Compound & System & Method & Remark & Result \\
\hline
bare Ge(100), with buckled dimers (p(2×2)) & surface Ge atom (bonded to 3 Ge, and to F of the adsorbate; 0.5 Å below the adsorbate-free surface's top heavy atom; one of 2 alike) beside reacted F2 (split into 2 × F (on Ge)), coverage 0.78 per nm² & r²SCAN ΔSCF on r²SCAN+rVV10 geometries & a 3p hole stands in for the 3d one; other products may be lower & BE(Ge 3d5/2) relative to E_vac of the surface prior to adsorption (single-line experimental calibration) 34.33 eV; Ge 3d5/2 BE shift from the substrate signal 0.53 eV; initial-state term of ΔE_B(Ge 3d5/2) relative to the substrate line 0.23 eV; final-state relaxation term in BE(Ge 3d5/2) − BE(substrate Ge 3d5/2) 0.30 eV \\
Si0.5Ge0.5(100) with Si–OH and Ge–H on every dimer, alternating sides along the dimer row & surface Ge atom (bonded to H and 3 Si; 1.6 Å below the surface's top heavy atom) & HSE06 ΔSCF on r²SCAN+rVV10 geometries & one random arrangement of the alloy; a 3p hole stands in for the 3d one & Ge 3d5/2 BE (vs. E_vac, one-point calibration to experiment) 33.62 eV; Ge 3d5/2 BE shift from the substrate signal 0.20 eV \\